Within r2SCAN+rVV10, the band of the C-H stretch of CH3 bonded to N (one mode per cell) at the reacting site after the step SiMe3(NMe2) → SiMe3* + NMe2* on clean α-quartz SiO<sub>2</sub>(0001), its surface capped by siloxane (Si-O-Si) bridges (in-plane cell area of 1.4 nm²) (remark: such values missed their lab check in r2SCAN+rVV10; the product may have lower forms) is found to have a harmonic wavenumber of 3180 cm-1, an anharmonic wavenumber (Morse estimate) of 3057 cm-1 and a harmonic wavenumber with D in place of H of 2349 cm-1.